First-principles data

r2SCAN+rVV10 run on Nb₃B₄(001) [Immm]/TaB(010) [Cmcm] junction finished: interfacial work of separation = 7.94 J/m², d_min (film–substrate) = 2.56 Å, contact potential = -0.307 eV
r2SCAN+rVV10 run on Mg2NiO3 [Immm] finished: average volume per atom = 9.1 A^3/atom
r2SCAN+rVV10 run on F-43m CdSe(110) on P63/mmc MoSe2(0001), fit 2 finished: interfacial work of separation = 0.232 J/m², d_min (film–substrate) = 3.34 Å, interface dipole = 0.0748 eV
r2SCAN+rVV10 with HSE06 band edges run on ZrC(100)/single-layer WS₂ contact (remark: this method failed a lab check: a barrier's change between two contacts, against spectra) finished: electron injection barrier = 0.273 eV, hole injection barrier = 1.79 eV
r2SCAN+rVV10 run on Ir(001) on LaScO3(010) (orthorhombic perovskite structure) (remark: this method failed a lab check: a work of adhesion's change between two substrates) finished: Young's contact angle = 119 deg
r2SCAN+rVV10 run on Pm-3m RuAl(110) on R-3m NaInS2(10-14), fit 2 (remark: this method failed a lab check: work of separation) finished: interfacial work of separation = 1.60 J/m²
r2SCAN+rVV10 with HSE06 band edges run on CuGaS₂(110) [I-42d] covered by InAs(110) [F-43m] finished: hole barrier from the film into the substrate = 0.239 eV, electron barrier from the substrate into the film = -1.65 eV
r2SCAN+rVV10 run on NbWNi6 [Pmm2], partner: Ru(0001), face: (1 0 0) finished: adhesion energy per unit area on Ru(0001) calculated with r2SCAN+rVV10 = 5.28 J/m²
r2SCAN+rVV10 run on Pd(111)/single-layer Sb₂Te₃ contact finished: unrelaxed work of separation W_sep = 1.85 J/m², interfacial spacing = 2.20 Å, WF of the contact = 5.29 eV, vacuum level with the sheet relative to that without it = -0.678 eV
r2SCAN+rVV10 run on LuPd(110) [Pm-3m]/Ca₄Sb₂O(001) [I4/mmm] junction finished: d_min (film–substrate) = 2.84 Å, interface dipole = 0.902 eV
a dielectric-dependent hybrid+SOC run on junction between AgSbO₃ and KNbO₃, pseudomorphic on SrTiO₃(001) finished: hole barrier from the first layer into the second layer = 0.630 eV, calculated band gap E_g of the first layer = 0.999 eV, calculated band gap E_g of the second layer = 2.98 eV
r2SCAN+rVV10 with HSE06 band edges run on F-43m InAs(100) on Fd-3m Si(100) finished: hole barrier from the film into the substrate = -0.00800 eV, electron barrier from the substrate into the film = -0.833 eV; vs measured: the interface of Si with InAs: valence band offset = 0.15 eV (Si's edge is the higher, (110) face, amorphous Si on InAs(110), photoemission)
r2SCAN+rVV10 with HSE06 band edges run on P-3m1 MgO2H2(0001) on Fm-3m Rb2Te(111) finished: hole barrier from the film into the substrate = -2.15 eV, electron barrier from the substrate into the film = 1.87 eV
r2SCAN+rVV10 with HSE06 band edges run on KZnF₃(100) [Pm-3m] covered by SiS₂(110) [Ibam], coincidence cell 2 finished: hole barrier from the film into the substrate = 0.188 eV, electron barrier from the substrate into the film = -2.31 eV
r2SCAN+rVV10 with HSE06 band edges run on Ge(111) [Fd-3m] covered by Al₂O₃(0001) [R-3c] finished: hole barrier from the film into the substrate = -3.42 eV, electron barrier from the substrate into the film = 4.10 eV; vs measured: the interface of Ge with Al2O3: conduction band offset = 2.1 eV (Al2O3's edge is the higher, ALD film, internal photoemission)
r2SCAN+rVV10 run on Pnnm FeP2(001) on Cmcm Ta3N5(001), fit 3 finished: interfacial work of separation = 2.26 J/m², d_min (film–substrate) = 1.74 Å, interface dipole = 1.18 eV
HSE06+SOC run on junction between AlₓGa₁₋ₓN (x = 0.6875) and AlₓGa₁₋ₓN (x = 0.875), pseudomorphic on GaN(0001) finished: electron barrier from the first layer into the second layer = 0.296 eV, calculated band gap E_g of the first layer = 4.45 eV, calculated band gap E_g of the second layer = 4.80 eV
r2SCAN+rVV10 with HSE06 band edges run on Ti(0001) [P6₃/mmc]/Nd₂O₂S(0001) [P-3m1], coincidence cell 2 (remark: this method failed a lab check: a barrier's change between two metals on one substrate; 4f levels left out) finished: electron injection barrier = 0.675 eV, hole injection barrier = 3.22 eV
r2SCAN+rVV10 run on Pm-3m RuAl(110) on F-43m InAs(110) (remark: this method failed a lab check: work of separation) finished: interfacial work of separation = 2.21 J/m²
r2SCAN+rVV10 with HSE06 band edges run on AlF₃(10-14) [R-3c] covered by AlP(110) [F-43m] finished: hole barrier from the film into the substrate = 6.20 eV, electron barrier from the substrate into the film = -2.28 eV
r2SCAN run on Ga₃Sb₃Zr₁₀(10-10) slab [P-62m, hexagonal] finished: E_surf = 1.60 J/m²
r2SCAN with HSE06 band edges run on Ga/AlSb(110) interface (remark: this method failed a lab check: a barrier's change between two contacts on one III–V crystal; this method failed a lab check: a barrier's change between two nitrides or other such compounds on Si or Ge) finished: electron injection barrier = 1.09 eV, hole injection barrier = 0.484 eV
r2SCAN+rVV10 run on AuZn(110) [Pm-3m]/InGaSb₂(100) [P-4m2] [zincblende (110)] junction (remark: this method failed a lab check: work of separation) finished: interfacial work of separation = 1.22 J/m²
HSE06+SOC run on junction between GaP and AlP, pseudomorphic on Al₀.₅₆₂₅Ga₀.₄₃₇₅P(001) finished: electron barrier from the first layer into the second layer = -0.565 eV, hole barrier from the first layer into the second layer = 0.620 eV, calculated band gap E_g of the first layer = 2.18 eV, calculated band gap E_g of the second layer = 2.23 eV; vs measured: the interface of AlP with GaP (zincblende): valence band offset = 0.55 eV (GaP's edge is the higher)